Calculated properties

| crystal | case | method | remark | result |
|---|---|---|---|---|
| hydroxylated monoclinic HfO₂(1̄11) slab carrying 2.3 bridging and 2.3 terminal OH groups per square nanometer | band of the C-C stretch of CH bonded to two C and Ru (the lower in wavenumber of 2 such; one mode per cell) at the reacting site after the step O-H* + RuCp2 → O-Ru(C5H5)* + CpH, 1.3 nm² cell | rev-vdW-DF2 | not checked against measurements; the product may have lower forms | IR intensity per cell from the dynamic dipole normal to the surface 6.8 km/mol |
| amorphous SiO2 with 4.1 OH per nm² | band of the bend of CH bonded to two C and Ru (mixed with the C-C stretch of CH bonded to two C and Ru; the 2nd highest in wavenumber of 4 such; 2 modes per cell) at the reacting site before the step O-H* + O-Ru(C5H5)* → (O)2Ru* + CpH (earlier: RuCp2 binds at O-H and loses Cp as CpH), 1.5 nm² cell | rev-vdW-DF2 | not checked against measurements; one small patch, and a learned potential made the glass | IR intensity per cell from the dynamic dipole normal to the surface 1.5 km/mol |
| Mo(110) (clean) | band of the bend of CH bonded to two C and two Mo (mixed with the bend of CH bonded to two C and Mo; the 4th highest in wavenumber of 5 such; 2 modes per cell) at the reacting site after the step C5H5* → C5H4* + H* (earlier: Cp is adsorbed alone), 1.1 nm² cell | r2SCAN+rVV10 | not checked against measurements; the product may have lower forms | IR intensity per cell from the dynamic dipole normal to the surface 0.6 km/mol |
| clean Si0.75Ge0.25(001)-2×1 | band of the scissor of PH2 bonded to Si (one mode per cell) at the reacting site after the step PH3(g) → PH2* + H* (at the two atoms of one dimer (bare Si and bare Si)), 2.4 nm² cell | r2SCAN+rVV10 | not checked against measurements; the product may have lower forms | IR intensity per cell from the dynamic dipole normal to the surface 2.5 km/mol |
| Co(0001), with a full layer of H in fcc hollows | band of the up-and-down vibration of H bonded to three Co (mixed with the in-plane vibration of H bonded to three Co; 16 modes per cell), 0.8 nm² cell | DFT-PBEsol | not checked against measurements | IR intensity per cell from the dynamic dipole normal to the surface 0.0 km/mol |
| a-Si₃N₄ with NH₂ and NH surface densities of 4.3 and 4.3 nm⁻² | band of the antisymmetric Si-N stretch of N bonded to Hf and three Si (the higher in wavenumber of 2 such; 2 modes per cell) at the reacting site after the step N-H* + HfCl4 → N-HfCl3* + HCl, 1.2 nm² cell | r2SCAN+rVV10 | not checked against measurements; one small patch, and a learned potential made the glass; the product may have lower forms | IR intensity per cell from the dynamic dipole normal to the surface 12 km/mol |
| 4H-SiC(0001), with one OH on each top Si atom | band of the O-H stretch of hydrogen-bonded OH bonded to Si (the 2nd highest in wavenumber of 3 such; one mode per cell) at the reacting site after the step O-H* + HfCl4 → O-HfCl3* + HCl, 1.0 nm² cell | r2SCAN+rVV10 | not checked against measurements; an idealized termination; the product may have lower forms | IR intensity per cell from the dynamic dipole normal to the surface 230 km/mol |
| amorphous InGaZnO₄ surface model (OH coverage = 6.9 nm⁻²) | band of the bend of OH bonded to In and Zn (the higher in wavenumber of 2 such; one mode per cell) at the reacting site before the step O-H* + O-SiH2(NHtBu)* → (O)2SiH2* + tBuNH2 (earlier: SiH2(NHtBu)2 binds at O-H and loses NHtBu as tBuNH2), 1.2 nm² cell | rev-vdW-DF2 | not checked against measurements; one small patch, and a learned potential made the glass | IR intensity per cell from the dynamic dipole normal to the surface 0.1 km/mol |
| surface-hydroxylated α-Al₂O₃(0001) with bridge-bonded OH at an areal density of 15.3 nm⁻² | band of the bend of OH bonded to two Al (mixed with the symmetric N-C stretch of CH3 bonded to N; rock of CH3 bonded to N; the higher in wavenumber of 2 such; one mode per cell) at the reacting site after the step O-H* + SiMe2(NMe2)2 → O-SiMe2(NMe2)* + HNMe2, 1.4 nm² cell | DFT-PBEsol | not checked against measurements; the product may have lower forms | IR intensity per cell from the dynamic dipole normal to the surface 0.2 km/mol |
| W(110) (clean) | band of the W-O stretch of O bonded to Mo and W (mixed with the Mo-O stretch of O bonded to Mo and W; one mode per cell) at the reacting site before the step MoO2Cl* → MoO2* + Cl* (earlier: MoO2Cl2 dissociates at its bond to Cl), 1.1 nm² cell | DFT-PBEsol | not checked against measurements; other bonds also changed, which the equation doesn't show | IR intensity per cell from the dynamic dipole normal to the surface 9.3 km/mol |
| hydroxylated monoclinic ZrO2(-111), with 4.5 bridging OH per nm² | band of the O-H stretch of OH bonded to two Zr (one mode per cell) at the reacting site after the step O-H* + HfCl4 → O-HfCl3* + HCl, 1.3 nm² cell | rev-vdW-DF2 | not checked against measurements; the product may have lower forms | IR intensity per cell from the dynamic dipole normal to the surface 20 km/mol |
| Ru(0001) (clean) | band of the antisymmetric N-C stretch of CH3 bonded to N (mixed with the rock of CH3 bonded to N; the higher in wavenumber of 2 such; 4 modes per cell) at the reacting site after the step Ta(NMe2)5 → Ta(NMe2)4* + NMe2*, 1.0 nm² cell | DFT-PBEsol | not checked against measurements; another conformer than in r2SCAN+rVV10; the product may have lower forms | IR intensity per cell from the dynamic dipole normal to the surface 0.9 km/mol |
| otherwise H-covered Si(001)-2×1 | band of the Si-H stretch of SiH2 bonded to C and Cl (2 modes per cell) at the reacting site after the step SiH2Cl2(g) → SiH2Cl* + Cl* (at the two atoms of one dimer (bare Si and bare C)), 2.4 nm² cell | rev-vdW-DF2 | not checked against measurements; the product may have lower forms | IR intensity per cell from the dynamic dipole normal to the surface 4.3 km/mol |
| H₂S/zb-ZnS(110) (one molecule per top-layer Zn, 1/3 dissociated into SH and H) | band of the scissor of SH2 bonded to Zn (3 modes per cell) at the reacting site after the step S-H* + MoO2Cl2 → S-MoO2Cl* + HCl, 1.2 nm² cell | rev-vdW-DF2 | not checked against measurements; the product may have lower forms | IR intensity per cell from the dynamic dipole normal to the surface 1.5 km/mol |
| bare C-type (bixbyite) In₂O₃(111) | band of the skeletal bend at Mo bonded to Cl and three O (mixed with the skeletal bend at In bonded to six O; one mode per cell) at the reacting site after the step MoO2Cl2 → MoO2Cl* + Cl*, 1.8 nm² cell | DFT-PBEsol | not checked against measurements; other bonds also changed, which the equation doesn't show; the product may have lower forms; rough, from few k-points | absolute IR intensity A per cell (E ∥ surface, both directions summed) 7.4 km/mol |
| SH/H-terminated Ge(100)-(2×1) (one of each per dimer, all SH on the same side of the dimer row) | band of the S-H stretch of weakly hydrogen-bonded SH bonded to Ge (mixed with the S-H stretch of SH bonded to Ge; one mode per cell) at the reacting site before the step S-H* + Hf(NMe2)4 → S-Hf(NMe2)3* + HNMe2, 1.3 nm² cell | DFT-PBEsol | not checked against measurements; rough, from few k-points | absolute IR intensity A per cell (E ∥ surface, both directions summed) 240 km/mol |
| Ir(111) (clean) | band of the in-plane vibration of H bonded to three Ir (the higher in wavenumber of 2 such; one mode per cell) at the reacting site before the step F* + H* → HF (earlier: HF dissociates at a bond to H), 1.0 nm² cell | rev-vdW-DF2 | not checked against measurements | IR intensity per cell from the dynamic dipole normal to the surface 0.1 km/mol |
| Ta(110) (clean) | band of the C-C stretch of CH bonded to two C and Ru (the lower in wavenumber of 2 such; one mode per cell) at the reacting site after the step RuCp2 → Ru(C5H5)* + C5H5*, 1.2 nm² cell | DFT-PBEsol | not checked against measurements; the product may have lower forms | IR intensity per cell from the dynamic dipole normal to the surface 1.4 km/mol |
| adsorbate-free hexagonal La₂O₃(0001) | band of the symmetric N-C stretch of CH3 bonded to N (one mode per cell) at the reacting site after the step SiMe3(NMe2) → SiMe3* + NMe2*, 1.2 nm² cell | rev-vdW-DF2 | not checked against measurements; the product may have lower forms | IR intensity per cell from the dynamic dipole normal to the surface 35 km/mol |
| Cu(110) (clean) | band of the symmetric Cu-Cl stretch of Cl bonded to two Cu (one mode per cell) at the reacting site after the step MoO2Cl2 → MoO2Cl* + Cl*, 1.1 nm² cell | rev-vdW-DF2 | not checked against measurements; the product may have lower forms | IR intensity per cell from the dynamic dipole normal to the surface 3.6 km/mol |